First-principles data

r2SCAN run on palladium monosilicide (PdSi) [P4/nmm] finished: unscreened free-electron (Drude) plasma energy = 5.43 eV, unscreened plasma energy (minimum over polarisation directions) = 5.15 eV, lowest plasmon frequency = 20.32 eV, solar energy absorption of an opaque layer = 45 %, visible light transmittance of a 10 nm film = 25 %, hyperbolic spectral bandwidth Δ(ħω) = 0.00 eV
r2SCAN+U run on CuCoF4 [Cmmm] finished: absolute difference between majority- and minority-spin VBM energies = 0.36 eV, energy separation between the spin-up and spin-down conduction band minima = 2.56 eV
r2SCAN+rVV10 run on C15H12N4OS [P-1] finished: mean C Bader volume = 9.4 Å3, mean H Bader volume = 5.7 Å3, mean O Bader volume = 14.8 Å3, mean N Bader volume = 14.2 Å3, mean S Bader volume = 26.2 Å3
r2SCAN run on LaRhAl [Pnma] finished: elastic stiffness constant C44 = 42.8 GPa, elastic stiffness constant C55 = 25.4 GPa, elastic stiffness constant C66 = 17.1 GPa